Calculated properties

* LiLaVO4 in #129, ISPIN = 1: DFT (PBE) a 3.817 Å, lattice constant c 11.49 Å, theoretical density 5.172 g/cm3, mean nearest-neighbour distance 2.024 Å
* Hf3RuNi2Ge3 in #38: DFT (PBE) a 3.834 Å, b lattice parameter 11.28 Å, lattice constant c 6.575 Å
* NiAs-type molybdenum mononitride in #194, +3% strain applied along the [1-100] axis: DFT (PBE) a 2.917 Å, lattice constant c 5.643 Å, theoretical density 8.952 g/cm3, mean nearest-neighbour distance 2.182 Å, d_min(N–first shell) 2.182 Å, d_max from N to its first coordination shell 2.191 Å [observed: unstrained MoN (hexagonal): density = 9.18 g/cm³ (theoretical density)]
* GaAlO3 in #8: DFT (PBEsol) a 12.04 Å, b lattice parameter 2.984 Å, lattice constant c 5.740 Å, theoretical density 4.800 g/cm3, mean nearest-neighbour distance 1.828 Å, conventional unit cell angle β 103.9 degrees
* TiMoN in #74, +1% strain applied along the [010] axis: DFT (PBEsol) a 4.141 Å, b lattice parameter 4.296 Å, lattice constant c 7.985 Å, theoretical density 7.380 g/cm3, mean nearest-neighbour distance 2.021 Å, d_min(N–first shell) 1.987 Å
* Ge2STe in #8, -2% biaxial strain parallel to (001): DFT (r2SCAN) (remark: doubtful) a 7.550 Å
* SrPbH4 in P-6m2: DFT (LDA) a 3.984 Å, lattice constant c 5.248 Å, theoretical density 6.880 g/cm3, mean nearest-neighbour distance 2.397 Å
* Sn2S2TeSe in #156: PBE+D3(BJ) a 3.797 Å, lattice constant c 24.25 Å, theoretical density 5.574 g/cm3, mean nearest-neighbour distance 2.693 Å